DFT results

Task: estimate the rVV10 result for Mo substituting for Sb (3-fold site) in Sb2AsS2 [C2/m] (1 in 12) (remark: doubtful: the average over energy may be far from the value at the Fermi level itself, and can even change the other way).
Answer: density of states within about 0.4 eV of the Fermi level 0.111 states/eV per atom

Q: What does GGA-PBEsol give for the CaClNSr (112̄0) surface [R3m] (7.5 Å thick film)?
A: The surface energy is 0.83 J/m2.

Q: What does r²SCAN+SOC give for the neutral Hᵢ defect in Cu₃Ga₂Sc [P6₃/mmc] (36-atom simulation cell)?
A: The density of states within about 0.4 eV of the Fermi level is 0.327 states/eV per atom.

Task: estimate the GGA-PBEsol result for IrPd₅ [Amm2].
Answer: density of states within about 0.4 eV of the Fermi level 1.738 states/eV per atom

Task: estimate the HSE result for the neutral V_Al defect (next to 12 Ag) in Ag₈Al₃ [C2/m] (33-atom simulation cell).
Answer: density of states within about 0.4 eV of the Fermi level 0.246 states/eV per atom

Task: estimate the r²SCAN result for the InLiS₂ (100) surface [Pna2₁] (6.9 Å thick film).
Answer: theoretical band gap 2.23 eV
When bulk InLiS2 (Pna21) is measured, the band gap is 3.59 eV (298 K).

Task: estimate the LDA result for a free-standing 2D crystal of o-P₂Si [Pnma] (1-layer).
Answer: mean electron effective mass 0.26 m_e

Task: estimate the GGA-PBEsol result for a (100) film of NbPt (about 9 Å thick, with V for the outermost Nb).
Answer: work function 4.73 eV

Q: What does HSE give for the BNbV (100) surface [I4/mmm] (4.9 Å thick film)?
A: The work function is 4.02 eV.

Q: What does HSE give for the AuBaO₂ (112̄0) surface [P6₃/mmc] (6.3 Å thick film) (remark: doubtful: it includes the strain energy of another functional's geometry)?
A: The surface energy is 0.30 J/m2.

Task: estimate the TM result for ordered Cd₀.₈Hg₀.₂S₀.₈Se₀.₂ [Imm2].
Answer: theoretical band gap 0.61 eV

Task: estimate the HSE result for the BiFeO₄ (110) surface [I4₁md] (9.7 Å thick film).
Answer: largest spin moment on one atom 3.113 μB